First-principles data

1. Ti0.25Zr0.75O2 (No. 14), random-alloy phase: HSE06 calculated Eg (with SOC) 4.44 eV
2. WZ aluminum arsenide, Al vacancy: HSE06 (3+/+) defect level above the top of the valence band 0.49 eV, (3+/+) defect level below the bottom of the conduction band 1.90 eV, (+/-) defect level above the top of the valence band 0.66 eV, (+/-) defect level below the bottom of the conduction band 1.73 eV, (-/2-) defect level above the top of the valence band 0.96 eV, (-/2-) defect level below the bottom of the conduction band 1.43 eV
3. sarcopside-type nickel(II) phosphate (001) surface (No. 14), top layer Ni, then O: r²SCAN+U γ_surf 1.14 J/m^2
4. orthorhombic Cs3AsS4 (cesium tetrathioarsenate) (No. 62), As-on-S antisite defect, on the 8d position, fractional coordinates 0.17, 0.59, 0.96: r²SCAN+rVV10 with HSE06 band edges unpaired-electron count n_unp at a net charge of +2 1, unpaired-electron count n_unp at a net charge of +1 0.00, unpaired-electron count n_unp at a net charge of 0 1, unpaired-electron count n_unp at a net charge of -1 0.00
5. epsilon-InNi (10-11) surface, top layer a half-occupied layer of Ni, then In: r2SCAN work function 4.32 eV
6. B-Ta2O5 (C2/c), Cl on O's site, site 4e at 0 0.1 0.25, in the growth that favours it most: r²SCAN with HSE06 band edges (remark: further charges may be stable) defect formation energy of the +1 charge state for EF at the valence band edge -2.43 eV, defect formation energy of the 0 charge state for EF at the valence band edge 1.85 eV
7. alpha-aluminum oxide, substitutional Li on the Al site: PBE0 (remark: the host may rearrange around Li_Al(+1)) (+/0) defect level above the top of the valence band 1.18 eV
8. orthorhombic HfCrAgS4 (001) surface (No. 74), top layer Ag, then Cr2S4, from the bulk band edges: r2SCAN ionization potential 5.69 eV